Simulation summary

## GeSnS2Te2 (P-3m1), on the lattice of HfSnS2Te2
r2SCAN+D3(BJ) results
average distance from each atom to its closest neighbor: 2.696 Å
average distance from the Ge site to its 6 nearest neighbors: 2.778 Å

## Ti3Co2Al3 (P-62m)
EAM (force field) results
remark: doubtful: it relaxed to a cell whose proportions differ from the given one's by over 8%
bulk modulus: 85 GPa